formula	space group	case	method	remark	result	measured
Ta4NiCu3Al4	Amm2	at 10 GPa	MACE-MPA-0 (machine-learned potential)	-	atomic volume 13.8 Å³ per atom	-
Ca3NbAu4	P4/mmm	-	HISS	-	DOS within ~0.2 eV of E_F 0.586 states/eV per atom	-
TaW2Cu	Fm-3m	-	PBEsol+DMFT	-	maximum long-time d-shell magnetic moment in the paramagnetic phase 0.009 Bohr magnetons; largest instantaneous d-electron local moment 0.515 Bohr magnetons; quasiparticle mass enhancement factor m*/m_b 1.002	-
thortveitite-type indium digermanate	-	-3.6% biaxial strain in the (100) plane	TM	doubtful: the cell may not be fully relaxed	theoretical direct gap E_g,dir 2.052 eV	unstrained In2Ge2O7 (C2/m): band gap = 4.43 eV
ScPt6Ag	P4/mmm	-	DFT-HSE06	-	atomic volume 15.6 Å³ per atom	-
C6H12N2S4Sn	C2/c	-	DFT-HSE06	-	theoretical direct gap E_g,dir 3.837 eV; directionally averaged hole effective mass (harmonic mean) 2.165 m0	-
NaHgSe	C2/m	-	DFT-HSE06	-	theoretical VBM–CBM gap 1.92 eV	-
Al3B3Sb4As2	P3m1	-0.8% biaxial strain in the (0001) plane	DFT-r2SCAN	-	atomic volume 21.6 Å³ per atom	-
PtCo2Cu2Al5	C2/m	-	DFT-r2SCAN	-	DOS within ~0.2 eV of E_F 0.354 states/eV per atom	-
Sr4TiGeO8	Cmmm	on the lattice of Sr4SiGeO8	LAK	doubtful	conduction-band effective mass 1.70 m0	-
V8CrMo3	C2/m	+1.5% biaxial strain in the (100) plane, other dimensions held	PET-MAD-S 1.6 (machine-learned potential)	-	strain energy 7.284 meV/atom; ⟨σ_∥⟩ (tension positive) 5.592 GPa	-
Bi4As2Te3	P-3m1	-	rVV10	doubtful: the gap is so narrow that the bands may be crossed or inverted	theoretical VBM–CBM gap 0.05 eV	-
Sc5SeS4	Immm	-1% uniaxial strain along [100]	DFT-HSE06	-	atomic volume 17.9 Å³ per atom	-
BaGe3Te4	Pm	-0.75% biaxial strain in the (100) plane	B3LYP	-	theoretical direct gap E_g,dir 1.441 eV	-
Ge2H2Cl4	P21/c	-	HSE06+BSE	-	E_b^exc of the direct-exciton ground state 1.606 eV; lowest bright exciton energy 3.833 eV; refractive index n at 589 nm with electron-hole interaction 1.911	-
Bi6O8Se	R-3	-	LAK	doubtful: it includes the strain energy of another functional's geometry	formation energy from the elements -1.25 eV per atom	-